Q: What does rev-vdW-DF2 give for gaseous InC9F6H16NO2, the monomer of In2(C7H10F6NO2)2(Me)4 (C7H10F6NO2 has SMILES COCCNCC([O-])(C(F)(F)F)C(F)(F)F) (from the crystal with space group P21/c, 2 formula units per primitive cell)?
A: The minimum harmonic wave number is 19 cm⁻¹.